First-principles data

Within PBEsol ΔSCF on r2SCAN+rVV10 geometries, a C atom (bonded to 3 H and C; one of 3 alike) of intact adsorbed GaEt3 on Ru(0001) surface with a 1/4 ML p(2×2) oxygen adlayer in hcp hollow sites (surface coverage 0.99 nm⁻²) (remark: not checked against measurements; at best metastable, as a reacted form is lower) is found to have a C 1s binding energy shift relative to C bonded to 3 H and C in gas-phase triethylgallium, after adding the work function of the adsorbate-free surface of -1.15 eV.